Simulation summary

Within DD-PBE0 on HSE06 geometries, a pair made of a N interstitial and a C substitutional in diamond cubic silicon (charge 0, spin 1/2, about C1 symmetry, nucleus: Si with 4 Si at 2.36 to 2.44 Å, 5.74 Å from the atom with the most spin) (remark: the isotropic part lacks core polarization) is found to have an isotropic hyperfine interaction with the ²⁹Si nucleus of -63.2 MHz and a silicon-29 dipolar hyperfine coupling constant (A∥ − A_iso)/2 of -4.80 MHz.